DFT results

At the r²SCAN+rVV10 level, glassy In–Zn–W–O (32.4 at.% In, 4.7 at.% Zn, 2.4 at.% W and 60.5 at.% O) (remark: a learned potential made the glass) shows a harmonic heat capacity (500 K) of 0.418 J/(g K) and a harmonic heat capacity (600 K) of 0.429 J/(g K).
According to DFT-r2SCAN, a-FeCoNb (atomic ratio Fe:Co:Nb = 51:36:13) (remark: a learned potential made the glass; some cells are partly ordered) has a harmonic heat capacity (500 K) of 0.392 J/(g K) and a harmonic heat capacity (600 K) of 0.395 J/(g K).